Calculations on a Cl_i center in alpha-Al2O3 (at the global minimum of its migration energy profile) with HSE (remark: a rival form or path lies close; not checked against measurements) yield an Ω_rel for q = +1 with EF at the valence-band maximum of 21.4 Å3 and a relaxation volume of the defect with charge +1, electron chemical potential at the CBM of 29.6 Å3.

With r²SCAN, we obtain for an Al_i center in Cu3Al in Pmmn, orthorhombic (open-site interstitial, not a dumbbell, lowest such configuration found, a < b) a relaxation volume in a 128-site supercell of 25.1 Å3.

With GGA-PBEsol, we obtain for a B_i center in Al (at the global minimum of its migration energy profile) (remark: this method missed its lab check) an Ω_rel of 10.3 Å3.

With HSE, we obtain for a N_i center in Si (at the global minimum of its migration energy profile) (remark: the same calculation in r2SCAN missed its lab check) an Ω_rel for q = -1 with EF at the valence-band maximum of 10.1 Å3 and a relaxation volume of the defect with charge -1, electron chemical potential at the CBM of 13.0 Å3.

Calculations on a B_Ga center in GaN (lowest formation energy configuration for each q) with HSE (remark: not checked against measurements) yield a relaxation volume in charge state 0 of -13.5 Å3, a dE_f/dε for biaxial strain in the (001) plane, tension positive, q = 0 of 259 meV/% and a dE_f/dε (uniaxial stress ∥ [100], tensile ε > 0, q = 0) of 88 meV/%.

With r²SCAN, we obtain for a Mo_Al center in AlN (lowest formation energy configuration for each q) (remark: not checked against measurements) an Ω_rel for q = +1 with EF at the valence-band maximum of 5.6 Å3, a relaxation volume of the defect with charge +1, electron chemical potential at the CBM of 12.3 Å3, a dΔE_f/dε for (001) in-plane biaxial strain (positive in tension), q = +1, εF = 0 at the VBM of -73 meV/% and a slope of defect formation energy vs. tensile strain, uniaxial stress along [100], charge +1, Fermi level at the valence band edge of -26 meV/%.

Calculations on a Ti_In center in bixbyite In2O3 (lowest formation energy configuration for each q) with DD-r²SCAN (remark: not checked against measurements) yield an Ω_rel for q = +1 with EF at the valence-band maximum of -7.4 Å3, a relaxation volume of the defect with charge +1, electron chemical potential at the CBM of -1.7 Å3, a minimum dE_f/dε over defect orientations for biaxial tensile strain in the (001) plane, q = +1, EF at the VBM of 77 meV/%, a biaxial strain coefficient of the defect formation energy ((001) plane, tensile positive), highest value over all orientations, charge state +1, Fermi energy at the valence-band edge of 90 meV/%, a lowest slope of formation energy vs. tensile strain among defect orientations, uniaxial stress along [110], charge +1, Fermi level at the valence band maximum of 26 meV/% and a strain coefficient of the formation energy (tension positive) for uniaxial loading along [110] with free lateral relaxation, most positive over orientations, charge +1, Fermi level at EV of 31 meV/%.

With r²SCAN, we obtain for Ta on Hf's site in HfZrO4 in Pc (an ordered alloy, in its lowest form at each charge) (remark: not checked against measurements) an Ω_rel for q = -1 with EF at the valence-band maximum of 1.1 Å3 and a relaxation volume of the defect with charge -1, electron chemical potential at the CBM of -1.0 Å3.

With DD-r²SCAN, we obtain for interstitial O next to interstitial O in cubic Y2O3 in Ia-3 (in its lowest form at each charge) (remark: not checked against measurements) an Ω_rel for q = +1 with EF at the valence-band maximum of 16.7 Å3 and a relaxation volume of the defect with charge +1, electron chemical potential at the CBM of 21.4 Å3.

Calculations on an Au_i center in baddeleyite-type HfO2 (lowest formation energy configuration for each q) with HSE (remark: not checked against measurements) yield an Ω_rel for q = +3 with EF at the valence-band maximum of 14.5 Å3, a relaxation volume of the defect with charge +3, electron chemical potential at the CBM of 14.7 Å3, a dΔE_f/dε for (001) in-plane biaxial strain (positive in tension), q = +3, εF = 0 at the VBM of -250 meV/% and a slope of defect formation energy vs. tensile strain, uniaxial stress along [100], charge +3, Fermi level at the valence band edge of -70 meV/%.

With r²SCAN, we obtain for a Cl_As center in GaAs (lowest formation energy configuration for each q) a relaxation volume in charge state 0 of 2.2 Å3, a (dE_f/dε_∥)_min over orientations, (001) biaxial strain, tension positive, q = 0 of -79 meV/%, an upper bound over defect orientations of the formation energy change per unit tensile biaxial strain in the (001) plane, defect charge 0 of 124 meV/%, a strain sensitivity of the defect formation energy under [110] uniaxial tensile stress, signed minimum over orientations (q = 0) of -39 meV/% and a strain derivative of the defect formation energy for uniaxial stress along [110] (tensile strain positive), charge state 0, maximum over defect orientations of 119 meV/%.

Calculations on a Mn_i center in ZnO (at the global minimum of its migration energy profile) with HSE (remark: a rival form or path lies close; not checked against measurements) yield an Ω_rel for q = +2 with EF at the valence-band maximum of 17.8 Å3 and a relaxation volume of the defect with charge +2, electron chemical potential at the CBM of 23.0 Å3.

With r²SCAN, we obtain for a Ga_Si center in 4H-SiC (lowest formation energy configuration for each q) (remark: not checked against measurements) an Ω_rel for q = -1 with EF at the valence-band maximum of 4.4 Å3, a relaxation volume of the defect with charge -1, electron chemical potential at the CBM of 4.0 Å3, a dΔE_f/dε for (001) in-plane biaxial strain (positive in tension), q = -1, εF = 0 at the VBM of -80 meV/% and a slope of defect formation energy vs. tensile strain, uniaxial stress along [100], charge -1, Fermi level at the valence band edge of -32 meV/%.

Calculations on an I_i center in Cu in Fm-3m, cubic (most stable site, I takes a site of Cu and pushes that atom out, I next to 13 Cu, host Cu displaced off the lattice sites) with r²SCAN (remark: rough, from a coarse k-mesh) yield an Ω_rel of 38.3 Å3.

With r²SCAN, we obtain for Re on Ru's site in B2 RuAl in Pm-3m (remark: not checked against measurements) an Ω_rel of 2.1 Å3, a strain derivative of the formation energy under tensile biaxial strain in the (001) plane of -32 meV/% and a strain derivative of the defect formation energy under uniaxial tension along [100] of -11 meV/%.

Calculations on interstitial Rh in β-Si3N4 in P63/m (in its lowest form at each charge) with HSE (remark: not checked against measurements) yield an Ω_rel for q = -1 with EF at the valence-band maximum of 2.5 Å3, a relaxation volume of the defect with charge -1, electron chemical potential at the CBM of 0.3 Å3, a dΔE_f/dε for (001) in-plane biaxial strain (positive in tension), q = -1, εF = 0 at the VBM of 53 meV/%, a lowest slope of formation energy vs. tensile strain among defect orientations, uniaxial stress along [100], charge -1, Fermi level at the valence band maximum of 2 meV/% and a strain coefficient of the formation energy (tension positive) for uniaxial loading along [100] with free lateral relaxation, most positive over orientations, charge -1, Fermi level at EV of 26 meV/%.

Calculations on a nearest-neighbor V_O–H_i pair in Si2N2O in Cmc2_1, orthorhombic (lowest formation energy configuration for each q) with r²SCAN (remark: not checked against measurements) yield an Ω_rel for q = -1 with EF at the valence-band maximum of -3.2 Å3, a relaxation volume of the defect with charge -1, electron chemical potential at the CBM of -13.9 Å3, a dΔE_f/dε for (001) in-plane biaxial strain (positive in tension), q = -1, εF = 0 at the VBM of 118 meV/% and a slope of defect formation energy vs. tensile strain, uniaxial stress along [100], charge -1, Fermi level at the valence band edge of 91 meV/%.

With r²SCAN, we obtain for a Se_O center in quartz (SiO2) in P3_221, trigonal (lowest formation energy configuration for each q) (remark: not checked against measurements) an Ω_rel for q = +1 with EF at the valence-band maximum of 20.2 Å3 and a relaxation volume of the defect with charge +1, electron chemical potential at the CBM of 35.2 Å3.

Calculations on a Cu_Ge center in Ge (lowest formation energy configuration for each q) with HSE (remark: the spin is unsure) yield an Ω_rel for q = -1 with EF at the valence-band maximum of -3.7 Å3, a relaxation volume of the defect with charge -1, electron chemical potential at the CBM of -11.8 Å3, a minimum dE_f/dε over defect orientations for biaxial tensile strain in the (001) plane, q = -1, EF at the VBM of -103 meV/%, a biaxial strain coefficient of the defect formation energy ((001) plane, tensile positive), highest value over all orientations, charge state -1, Fermi energy at the valence-band edge of 84 meV/%, a lowest slope of formation energy vs. tensile strain among defect orientations, uniaxial stress along [110], charge -1, Fermi level at the valence band maximum of -50 meV/% and a strain coefficient of the formation energy (tension positive) for uniaxial loading along [110] with free lateral relaxation, most positive over orientations, charge -1, Fermi level at EV of 41 meV/%.

With RPBE, we obtain for a Sn_Si center in B20 CoSi in P2_13, cubic (remark: not checked against measurements) an Ω_rel of 10.7 Å3, a strain derivative of the formation energy under tensile biaxial strain in the (001) plane of -167 meV/% and a strain derivative of the defect formation energy under uniaxial tension along [100] of -60 meV/%.

With r²SCAN, we obtain for migration of the boron interstitial in TaN in P-6m2, hexagonal (B on the N site with that atom kicked out in the ground state, at the highest saddle point for 3D diffusion, where B has 1 N and 2 Ta neighbors) (remark: rough, from a coarse k-mesh) an Ω_rel of 11.2 Å3.

With r²SCAN, we obtain for an Al_Os center in OsAl in Pm-3m, cubic a relaxation volume in a 108-site supercell of 2.7 Å3 and a Bader charge of the Al antisite atom of 1.02 e.

Calculations on a V_O center in A-type La2O3 (lowest formation energy configuration for each q) with r²SCAN (remark: not checked against measurements) yield an Ω_rel for q = +1 with EF at the valence-band maximum of 4.5 Å3 and a relaxation volume of the defect with charge +1, electron chemical potential at the CBM of 4.8 Å3.

With r²SCAN, we obtain for a Ge_Cu center in θ-CuAl2 (remark: not checked against measurements) an Ω_rel of 8.2 Å3, a strain derivative of the formation energy under tensile biaxial strain in the (001) plane of -26 meV/% and a strain derivative of the defect formation energy under uniaxial tension along [100] of -8 meV/%.

With DD-r²SCAN, we obtain for a Hg_Ga center in beta-Ga2O3 in C2/m, monoclinic (lowest formation energy configuration for each q) (remark: not checked against measurements) an Ω_rel for q = -1 with EF at the valence-band maximum of 13.6 Å3, a relaxation volume of the defect with charge -1, electron chemical potential at the CBM of 6.4 Å3, a dΔE_f/dε for (001) in-plane biaxial strain (positive in tension), q = -1, εF = 0 at the VBM of -274 meV/% and a slope of defect formation energy vs. tensile strain, uniaxial stress along [100], charge -1, Fermi level at the valence band edge of -52 meV/%.

Calculations on a V_Ir center in Al3Ir in P6_3/mmc, hexagonal with r²SCAN (remark: the crystal distorts easily, so it may depend on the cell) yield a relaxation volume in a 144-site supercell of -7.6 Å3.

With HSE, we obtain for a nearest-neighbor F_O–N_O pair in InGaZnO4 in P2/m, monoclinic (cation-ordered structure, lowest-energy configuration for each charge state) (remark: the pair may not be bound; not checked against measurements) an Ω_rel for q = +3 with EF at the valence-band maximum of 20.0 Å3 and a relaxation volume of the defect with charge +3, electron chemical potential at the CBM of 31.1 Å3.

Calculations on a nearest-neighbor Zr_Ti–V_Ti pair in alpha-Ti (at the global minimum of its migration energy profile) with r²SCAN (remark: a rival form or path lies close; the same calculation in PBEsol missed its lab check) yield an Ω_rel of -1.3 Å3.

With r²SCAN, we obtain for a Zn_Ti center in TiN (remark: not checked against measurements) an Ω_rel of 0.8 Å3, a strain derivative of the formation energy under tensile biaxial strain in the (001) plane of -23 meV/% and a strain derivative of the defect formation energy under uniaxial tension along [100] of -9 meV/%.

Calculations on a Cl_i center in Pt2Al3 in P-3m1, trigonal with r²SCAN (remark: a host atom left its site as it relaxed) yield a relaxation volume in a 180-site supercell of 15.4 Å3, a minimum interatomic distance between the defect atom and Al of 2.18 angstrom and a Q_Bader(Cl), defect atom of -1.07 e.

Calculations on an Ag_Ge center in rutile GeO2 (lowest formation energy configuration for each q) with DD-r²SCAN (remark: not checked against measurements) yield an Ω_rel for q = -1 with EF at the valence-band maximum of 9.6 Å3 and a relaxation volume of the defect with charge -1, electron chemical potential at the CBM of 1.2 Å3.

With r²SCAN, we obtain for a Si_Pd center in PdSi in Pnma, orthorhombic a relaxation volume in a 192-site supercell of 4.2 Å3, a minimum interatomic distance between the defect atom and Si of 2.39 angstrom, a Si defect-atom offset from the site center, Δr of 0.25 angstrom and a Q_Bader(Si), defect atom of 0.16 e.